DFT results

Task: estimate the GFN1-xTB (tight binding) result for Ge3Sn in R3m, No. 160 (+1.5% uniaxial strain along [11-20]).
Answer: strain-induced change in total energy 1.277 meV per atom and stress along the uniaxial loading direction (positive for tension) 0.976 GPa

Q: What does PET-MAD-S 1.6 (machine-learned potential) give for O3-NaCoO2 in R-3m, No. 166 (-1.5% uniaxial strain along [0001])?
A: The strain-induced change in total energy is 1.371 meV per atom and the stress along the uniaxial loading direction (positive for tension) is -3.263 GPa.